Simulation summary

Compound; Space group; Case; Theory; Remark; Result
Pt2Al3; P-3m1; free-standing 0.44 nm thick (10-10) film, 4 atomic layers, both faces Al-terminated, 300 K, current along [0001]; RPBE on rescaled r²SCAN geometries; not checked against measurements; "Sharvin conductance per unit width 0.793 G₀/nm; ballistic conductance per unit cross-sectional area 0.139 ×10¹⁵ S/m²; conductance per unit cross section relative to bulk in the ballistic limit 0.430; conductivity ratio σ/σ_bulk assuming equal, constant relaxation times 0.203"
diamond-cubic Ge; No. 227; C_Ge-H_i, at the measured lattice, charge 0, spin 1/2, about C3v symmetry, nucleus: Ge with 4 Ge at 2.44 to 2.45 Å, 5.98 Å from the atom with the most spin, mean of 3 alike; DD-PBE0 on HSE06 geometries; -; atomic spin population (Voronoi partitioning) 0.023 electrons
SnF4(001); -; reaction Sn* + 4 F* + 2 CH3CN(g) → Sn vacancy + SnF4(CH3CN)2(g) at a top Sn atom (originally bonded to 6 F), cell area 1.65 nm²; HSE06-D3(BJ)//r²SCAN+rVV10; not checked against measurements; overall ΔE per removed atom 2.79 eV
gas-phase protolysis Pt(MeCp)(CH3)3 + CH3CH2OH → Pt(CH3CH2O)(MeCp)(CH3)2 + CH4; -; -; PW6B95-D3(BJ)//ωB97X-D3(BJ); the same calculation in ωB97M-V missed its lab check on transition metals' reaction enthalpies; ΔH_rxn at 298 K 15.8 kJ/mol
bare Si0.5Ge0.5(100) in the p(2×2) buckled-dimer reconstruction; -; N atom (bonded to 2 H and C, and to Si of the surface) of intact adsorbed aniline, adsorbate coverage of 0.82 per nm²; r²SCAN ΔSCF on r²SCAN+rVV10 geometries; "not checked against measurements; one random arrangement of the alloy"; "N 1s CLS vs. N bonded to 2 H and C in gaseous benzenamine 1.07 eV; initial-state part of the N 1s shift (relative to N bonded to 2 H and C in gaseous aniline) 3.35 eV; final-state (screening) part of the N 1s shift (relative to N bonded to 2 H and C in gaseous aniline) -2.28 eV"
gaseous CClBr2I; -; name: dibromochloroiodomethane; binary-encounter-Bethe (BEB) theory on G0W0 levels//ωB97X-D3(BJ); this method missed its lab check; peak total electron-impact ionisation cross-section 19.1 Å²
an extra W atom in amorphous TiO2; -; charge +6, mean over cells; r²SCAN+rVV10 on r²SCAN geometries; "not checked against measurements; a learned potential made the glass; a saddle is unconfirmed; a lower path may be missing"; activation barrier for moving 10 Å from the ground-state site 4.80 eV
a single Mg adatom on Mo(110); -; unreacted with the surface; GGA-PBEsol; the same calculation in r2SCAN+rVV10 missed its lab check; binding energy relative to the free atom (positive = bound) 2.21 eV
gaseous BMe3(thf); -; name: trimethyl(tetrahydrofuran)boron; ωB97M-V//ωB97X-D3(BJ); not checked against measurements; "vertical ionization potential 9.41 eV; ionization energy (adiabatic) 7.97 eV"
a-In–Ga–Zn–O with cation ratio In:Ga:Zn = 1:4:1; -; "O atom (bonded to 3 Ga; 3.18 Å from the defect) at interstitial H (charge +1; as a hydroxyl; nearest metals Ga at 2.4 Å, Ga at 2.4 Å, Ga at 2.8 Å, Zn at 2.9 Å and Ga at 3.0 Å)"; LAK on r²SCAN geometries; "such values missed their lab check; a learned potential made the glass"; nuclear quadrupole coupling constant C_Q of ¹⁷O 4.96 MHz
TaP; I41md; free-standing 1.14 nm thick (001) film, 8 atomic layers, unlike faces with the top one Ta-terminated, with 9 H atoms/nm² adsorbed in an ordered layer on the top face; r²SCAN; this method missed its lab check on elements' work functions; WF (avg. of top and bottom faces) 5.34 eV
oxygen vacancy near the interface of silicon (001) with SiO2; -; 0.1 Å into the Si from interface 1, total charge 0, reaction: Si-Si + HF → Si-F + H-Si; HISS + transition-state theory with a kT/h prefactor; "one path at one site in one model; not checked against measurements"; "lg(k_f/s⁻¹), ZPE-corrected, at 125 °C -6.3; lg(k_f/s⁻¹), ZPE-corrected, at 400 °C 1.8; log10 of the ZPE-corrected reverse rate constant in s⁻¹ at 125 °C -14.2; log10 of the ZPE-corrected reverse rate constant in s⁻¹ at 400 °C -2.9"
shorted capacitor of tetragonal (P42/nmc) HfO2 (100) between O-ended IrO2(100) electrodes; -; 8 cation planes thick, clamped to the polar phase's lattice, pseudocubic indices, fourfold axis in the plane along the polar phase's long axis, rutile IrO2 strained to fit the film, abrupt single-domain model; LDA on r²SCAN+rVV10 geometries; "not checked against measurements; the electrode is strained by up to 5.1%; the film didn't stay uniform, so its phase and any polarization are only the starting ones; an electrode reconstructed; the reference film became distorted at an interface"; change in the capacitor's total energy on going from the polar film to this phase -11 meV per formula unit
bixbyite In2O3; No. 206; Zn_In center, 6-coordinate In site, mean In–O bond length 2.19 Å, spin-only moments 2 μB (charge +1) and 1 μB (charge 0); HISS; "the same atoms are lower as another defect; the carrier changes its orbital on the way; the host also self-traps holes; such barriers missed their lab check, and real ones can be far lower"; Marcus activation energy for hole capture by the defect in charge state 0 0.01 eV
[MoO(H3SiO4)(OH)2(H2O)2] species in an aqueous medium; -; "distorted octahedral, doublet, ligand bound by 1 O, protonated at O ×3; ligand, in any protonation state: silicate"; B3LYP-D4/C-PCM with no outer waters; -; "O–H bond length for the most positively charged H 0.972 Å; zero-point vibrational energy (ZPVE) 334.1 kJ/mol; coordination number of the Mo center 6"
amorphous In-Ga-Zn oxide (In:Ga:Zn = 2:1:2); -; "Ga atom (bonded to 4 O; 3.67 Å from the defect) at an O vacancy (charge 0; the missing O was bonded to 1 In, 1 Ga and 1 Zn; nearest metals Ga at 1.7 Å, Zn at 1.8 Å, Zn at 2.6 Å, In at 2.9 Å and Ga at 3.7 Å)"; LAK on r²SCAN geometries; "such values missed their lab check; a learned potential made the glass"; C_Q (e²qQ/h) of ⁷¹Ga 17.7 MHz
reaction Ir(EtCp)(cod)* → Ir(cyclo[C(CHCH3)CHCHCHCH])(cod)* + H* on Ir(211) precovered with 7.7 NH per nm²; -; 1.82 nm² cell, cod: 1,5-cyclooctadiene; r²SCAN+rVV10//rev-vdW-DF2; "the same calculation in rev-vdW-DF2 missed its lab check on clean surfaces' barriers; an adsorbed state may be short-lived"; activation energy from the adsorbed reactant 1.39 eV
the reaction acac* + CH3CH2OH* → Hacac* + CH3CH2O* on Pt(111); -; Hacac: acetylacetone (enol), acac: acetylacetonate; rev-vdW-DF2; this method missed its lab check; activation barrier with respect to the separately adsorbed reactants 0.19 eV
ordered Hf0.5Zr0.5O2; No. 7; Ga_Hf-H_i, alloy with ordered site occupancies, energetically preferred defect structure taken separately for each charge; r²SCAN; not checked against measurements; "minimum eigenvalue of the elastic dipole tensor P(q = -2), electron chemical potential at the VBM (positive for a defect that expands the host) 0.2 eV; P_2 (principal elastic dipole components ordered P_1 ≤ P_2 ≤ P_3, positive = expansive), q = -2, E_F = E_VBM 5.4 eV; highest principal component of the elastic dipole tensor, P_max (charge state -2, Fermi level at the valence band maximum, positive for expansion of the host) 9.0 eV"
wurtzite GaN; P63mc; In on Ga's site next to Mn on Ga's site, charge +2, spin 1, about C1 symmetry, nucleus: In with 4 N at 2.08 to 2.18 Å, part of the defect, 3.25 Å from the atom with the most spin; r²SCAN on HSE06 geometries; -; "indium-115 quadrupole coupling constant eQV_zz/h 207 MHz; atomic spin population (Voronoi partitioning) 0.009 electrons"
GaAs(110), with one OH on each top Ga and one H on each top As; -; band of the Ga-O stretch of OH bonded to Ga (6 modes per cell), 1.4 nm² cell; r²SCAN+rVV10; -; "harmonic band position averaged over modes with intensities as weights 632 cm⁻¹; ω_harm (D in place of H) 648 cm⁻¹"
OsAl; Pm-3m; free-standing 0.57 nm diameter [110] nanowire, 8 atoms per repeat, as Al4Os4; PBEsol on rescaled r²SCAN geometries; partly reconstructed from the ideal cut; DOS at E_F 0.384 states/(eV atom)
an extra Rh atom in amorphous SiO2 of ordinary density, built by bond switching; -; charge 0, mean over cells; PBEsol on r²SCAN geometries; "not checked against measurements; the glass is a bond-switching model"; activation barrier for moving 10 Å from the ground-state site 1.46 eV
ZrO2 with the monoclinic P21/c structure and dual cation substitution by Si (3.12%) and Ti (3.12%); -; zero external stress, random alloy modelled by one Zr30SiTiO64 SQS; r²SCAN+rVV10; not checked against measurements; "pseudocubic short-axis length 5.147 Å; intermediate edge length of the pseudocubic cell 5.172 Å; longest pseudocubic axis 5.335 Å"